Calculated properties

crystal; system; method; remark; result
amorphous oxide of In and Zn in the atomic ratio 2:1; "In atom (bonded to 5 O; to 6 O without the defect; 2.43 Å from the defect) at an O vacancy holding two H (charge 0; as two H on metals; the missing O was bonded to 4 In; nearest metals In at 1.9 Å, In at 2.1 Å, In at 2.4 Å, In at 2.6 Å and In at 3.4 Å)"; r2SCAN meta-GGA; "such values missed their lab check, which had only other elements; a learned potential made the glass"; "nuclear quadrupole interaction constant C_Q(¹¹⁵In) 262 MHz; EFG asymmetry parameter η 0.26"
the aqueous cleavage of the Ge-Ge bond of Ge(GeH3)(OH)2-GeH3 (a cluster model of germanium) by HF; 6 further explicit waters, etchant at 1 mol/L, an alternative to the lowest path found, direct path with no adduct; LC-ωPBE-D3(BJ)/SMD//B3LYP-D4; "this method missed its lab check; ωB97M-V's barriers for Ge and SiGe are far above those from measured etch rates"; maximum Gibbs energy rise from the reactants or any minimum to a later transition state at 25 °C 150.2 kJ mol⁻¹